{"formula": "Si2GeC", "sg": "#115", "xc": "revTPSS", "remark": "doubtful: it includes the strain energy of another functional's geometry", "energy of mixing from SiC and SiGe in the F-43m structure [meV/atom]": 424.4}
{"formula": "Si4Ge3C", "sg": "P-43m", "xc": "r2SCAN meta-GGA", "remark": "doubtful: it includes the strain energy of another functional's geometry", "energy of mixing from SiC and SiGe in the F-43m structure [meV/atom]": 284.8}